Computed values

second transition state in the aqueous cleavage of the Si-O bond of Si(OH)2F-OSi(OH)3 (a cluster model of SiO2) by H2O2 (keeping its O-O bond), 3 further explicit waters, etchant at 1 mol/L, associative path; at this point: H transfer by ωB97M-V/SMD//B3LYP-D4 => Si-O Wiberg bond order (bond to the leaving group) 0.45, intrinsic atomic orbital charge on the central Si 1.91 e, intrinsic atomic orbital charge on the leaving O -0.91 e
Nb at the coincidence interface of Mo(110) with Ta-terminated WC-type TaN(0001), one solute atom per 1.05 nm², matched at 15:14 surface cells, rotated by 0.4°, TaN strained by 1.4% and -0.7% by GGA-PBEsol (remark: the same calculation in r2SCAN missed its lab check; an idealized interface, with no sites tried inside the TaN) => Rice-Wang change in the work of separation per solute atom (negative if embrittling) (solute on the Mo fracture surface) -0.24 eV
atomic nitrogen adsorbed as a layer on Rh(211), 1.07 nm² of surface per periodic cell by rev-vdW-DF2 (remark: the surface itself rearranges; at best metastable in rev-vdW-DF2) => mean formation energy per adsorbate (16.9 per nm², against N2(g)) 0.58 eV
Pt(111) surface carrying 7.5 adsorbed bromine atoms per nm², with no termination before adsorption, removal of one surface atom as PtBr(g), simulation cell with a 0.80 nm² cross-section parallel to the surface by rev-vdW-DF2//r2SCAN+rVV10 (remark: not checked against measurements; a rebuilt layer, which a real surface needn't reach; an upper bound) => removal energy (at the easiest site found, with any ligands taken from the surface) 4.43 eV
α-AlF3(01-12) at its fivefold site, reaction AlH* + F* + H2(g) → AlH2* + HF(g) at a top Al atom (originally bonded to 5 F), 1.92 nm² cell by r2SCAN+rVV10 (remark: not checked against measurements; a state may be metastable) => reaction energy of the ligand's uptake 2.35 eV
Ruddlesden-Popper phase Sr2TiO4 with 1 Hf substituted for Ti in a cell of 4 formula units, P4/m symmetry, relaxed to zero stress, a ≤ b along the ideal RP parent axes by r2SCAN+rVV10 (remark: not checked against measurements) => lattice constant a 3.914 Å, lattice constant b 3.914 Å, lattice constant c 12.670 Å, volume per formula unit 97.06 Å³, mean bond angle at the anions that join octahedra 172.6 degrees
bare Ru(0001) versus amorphous Al2O3 with 7.2 OH per nm², initial uptake of tricarbonyl(trimethylenemethane)ruthenium with no inhibitor, precursor at 10 Pa by transition-state theory on optB88-vdW//r2SCAN+rVV10 (no better than guessing on published processes) (remark: r2SCAN+rVV10 missed its lab check on sticking probabilities; first steps on ideal surfaces, not a film's selectivity; one patch of a glass that a learned potential made; the limits are for a further step that takes 1 s or no time; the slab has a lower form; this approach missed its lab check on selectivity; uptake on Ru(0001) may be too high) => lower limit of log10 of the uptake rate on Ru(0001) over that on Al2O3 (150 °C) 6.6, lower limit of log10 of the uptake rate on Ru(0001) over that on Al2O3 (250 °C) 6.4, lower limit of log10 of the uptake rate on Ru(0001) over that on Al2O3 (350 °C) 6.3, upper limit of log10 of the uptake rate on Ru(0001) over that on Al2O3 (150 °C) 9.9, upper limit of log10 of the uptake rate on Ru(0001) over that on Al2O3 (250 °C) 9.1, upper limit of log10 of the uptake rate on Ru(0001) over that on Al2O3 (350 °C) 9.5
amorphous InGaZnO4 with 6.9 OH per nm², surface O atom (bonded to Zn and Ga, and to Si of the adsorbate; 0.4 Å below the adsorbate-free surface's top heavy atom) beside reacted SiHCl3 (split into Cl2HSi (on O) and Cl (on Ga)), coverage 0.86 per nm² by r2SCAN+rVV10 (remark: one small patch, and a learned potential made the glass; the surface is metastable, as it has a lower form; other products may be lower) => bond length O-Zn 1.95 Å, bond length O-Ga 2.09 Å, bond length O-Si (to the adsorbate) 1.60 Å